| crystal | case | functional | result |
|---|---|---|---|
| Si(111), with one Br on each top Si atom | etch step (*Si)3SiBr + NH3(g) → (*Si)3Si(NH2) + HBr(g) (NH3 replacing Br), 1.15 nm² cell | r2SCAN+rVV10 | length of the new Si-N bond in the product 1.71 Å |
| α-cristobalite SiO2(101) with 4.9 single silanols per nm² | reaction O-SiHCl2* + NH3 → O-SiCl2(NH2)* + H2 (co-reactant's ligand exchange; following O-H* + SiHCl3 → O-SiHCl2* + HCl; the grafted Si is bonded to one O of the surface), 1.63 nm² cell | r2SCAN+rVV10 | length of the new Si-N bond in the product 1.70 Å; length of the new H-O bond in the product 0.98 Å |